[transition-state theory on r2SCAN+rVV10] bare (001) face of TiSi2 in the C54 structure (Strukturbericht notation), reaction [C2H5O]* + MoO2Cl2 → Cl* + [C2H5O]MoO2Cl at a full inhibitor layer of ethanol (bound by EtOH → C2H5O* + H*; 5.1 per nm²), A = 1.57 nm², P = 10 Pa (remark: not checked against measurements; from a constrained structure, not a true saddle; the slab has a lower form; the top may be a constrained point on the way into the layer; with estimated vibrations): Arrhenius activation energy E_a with the adsorbed state as initial state, T = 400 °C = 0.27 eV, log10 of the prefactor of the reaction from the adsorbed state in s⁻¹ at 400 °C = 11.8, log10 of the first-order rate constant for reaction of the adsorbed species, in s⁻¹, at 400 °C = 9.7, log10 of the probability of reaction per gas-surface collision at 400 °C = -3.6